gaseous SiBr4⁺, doublet, cation of: silicon tetrabromide by ωB97X-D3(BJ) => min. Si-Br distance (centre to ligand) 2.125 angstrom, longest Si(center)–Br(ligand) distance 2.245 angstrom, θ_min(Br–Si–Br) 80 °, largest Br–Si–Br bond angle 118 °